First-principles data

surface reaction NH₃(ads) → NH₂(ads) + H(ads) on Cp-covered Mo(321) (2.4 Cp nm⁻²), surface cell area 1.67 nm² | harmonic transition-state theory on RPBE//rev-vdW-DF2 (remark: the layer has a lower arrangement that the search missed; any barrier to entering the layer is left out) | log10 of the probability of reaction per impinging gas molecule at 300 °C, provided the layer does not block it: -8.9